Calculated properties

Formula  Case  Functional  Nearest surface Ir distance from adsorbate O [Å]  O-H bond length of the adsorbed species [Å]
OH* on hfac-precovered Ir(211) (1.6 hfac/nm²)  1.82 nm² cell, hfac: hexafluoroacetylacetonate  rev-vdW-DF2  2.10  0.98